Calculated properties

Formula	Space group	System	Functional	Remark	Result	observed
BeMnO2	I-42d	-	PET-OMat-S (machine-learned potential)	not the ground state	Voigt–Reuss–Hill shear modulus 49.98 GPa; polycrystalline Young's modulus (Hill) 134.8 GPa; elastic modulus C11 229.4 GPa; elastic modulus C12 122.3 GPa; elastic modulus C13 133.4 GPa; elastic modulus C33 145.0 GPa	-
wurtzite GaP	P63mc	shear strain of +3% between the [1-100] and [0001] directions	GLLB-SC	doubtful	electron effective mass m* 0.19 m₀	unstrained GaP (F-43m): electron mass = 0.35 m_e (298 K)
CsTaCl3	P63/mmc	-	DFT (r2SCAN)	-	volume 27.7 Å^3/atom	-
Fe3PtNi4	C2/m	biaxially strained by -4.5% in the (010) plane	DFT-LDA	-	magnetic moment per atom 1.32 Bohr magnetons per atom	-
Ba3Sc4O9	R-3	-	DFT (PBEsol)	-	calculated electronic band gap 3.61 eV	-
Ga3PAs2	C2/c	-	PET-OMat-S (machine-learned potential)	doubtful	relative energy vs. the C2/m ordering with 56% heteroatomic pairs 0.600 meV/atom	-
SrMg6Zn4	P-6m2	-	MACE-MPA-0 (machine-learned potential)	without LO-TO splitting	ω_max(Γ) 240 cm-1	-
AgSn2Se3	C2/m	C2/m configuration	DFT (r2SCAN)	-	crystal density 6.595 g/cm^3; mean nearest-neighbor separation 2.873 Å; cell parameter a 7.100 Å; length of lattice vector b 12.36 Å; c 7.084 Å; conventional-cell β 109.4 °	-
La2MnPt3As4	P-4m2	spins alternating (100) planes	DFT (r2SCAN)	-	crystal density 10.17 g/cm^3; mean nearest-neighbor separation 2.686 Å	-
RbCoO2	P63/mmc	-	hybrid DFT (HSE06)	doubtful: it includes the strain energy of another functional's geometry	formation energy from the elements -1.20 eV per atom	-
cinnabar (HgS)	P3221	-	PBEsol+D3(BJ)	-	electron effective mass m* 0.75 m₀	HgS (β, F-43m): electron mass = 0.028 m_e
Zn2GaMg	Pmma	-	DFT (r2SCAN)	-	largest Mg–ligand distance in the first coordination shell 3.085 Å	-
In4Al3Sb7	R3m	R3m order with 29% unlike pairs	DFT (r2SCAN)	-	volume 32.7 Å^3/atom	-
InGaPSb	P2221	biaxially strained by +1% in the (001) plane	PET-OMat-S+D3(BJ) (machine-learned potential)	-	volume 27.3 Å^3/atom	-
ZnPb4S3Se2	I4/mmm	-	DFT (r2SCAN)	-	formation energy from the elements -0.63 eV per atom	-
La5LuAs6	C2/m	-	SevenNet-0 (machine-learned potential)	-	formation energy from the elements -1.55 eV per atom	-
SrCaNi8Sn4	I422	-	WC	doubtful: it includes the strain energy of another functional's geometry	formation energy from the elements -0.37 eV per atom	-
Sb4As2SeS2	P1	P1 order	DFT (r2SCAN)	doubtful: it includes the strain energy of another functional's geometry	energy relative to the C2/m ordering -4.229 meV/atom	-
Ca2Ni3Ga	R-3m	-	SevenNet-l3i5 (machine-learned potential)	without LO-TO splitting	ω_max(Γ) 240 cm-1	-
Sc5Hf3C8	R-3m	-	hybrid DFT (HSE06)	-	calculated electronic band gap 0.00 eV	-
NbPdAg	I4mm	-	DFT (PBEsol)	without LO-TO splitting	ω_max(Γ) 214 cm-1	-
AlSeCl	Pmmn	-	DD-r2SCANH	-	calculated direct gap Eg,dir 3.000 eV	-
CaMnPH	P63mc	-	SevenNet-l3i5 (machine-learned potential)	not the ground state	volume 15.9 Å^3/atom	-
Co2CuPtPd2Si6	Pm	-	DFT (r2SCAN)	doubtful: the cells may differ in a second way, such as a distortion that only some of them made, so their differences needn't come from the stated change	average DOS within approximately ±0.4 eV of the Fermi level 0.287 states/eV per atom	-